When hexagonal Pt2Sn3 [P6_3/mmc, hexagonal] is calculated with DFT-r2SCAN, the bulk elastic modulus is 119 GPa. When tetragonal Au4Cu5Pt [P4/mmm, tetragonal] is calculated with DFT-r2SCAN, the bulk elastic modulus is 168 GPa. When hexagonal CuGeS7Y3 [P6_3, hexagonal] is calculated with DFT-r2SCAN, the bulk elastic modulus is 66 GPa. When orthorhombic AlBa3GaGe2 [Imm2, orthorhombic] is calculated with DFT-r2SCAN, the bulk elastic modulus is 36 GPa. We ran DFT-r2SCAN on MgMnRh2 [Fm-3m] and found that its bulk elastic modulus is 152 GPa. When Sc2SbS [Pnma] is calculated with DFT-r2SCAN, the bulk elastic modulus is 83 GPa. When Ca2PF [Pmmn] is calculated with DFT-r2SCAN, the bulk elastic modulus is 60 GPa. When Ca5Si3 [I4/mcm] is calculated with DFT-r2SCAN, the bulk elastic modulus is 43 GPa.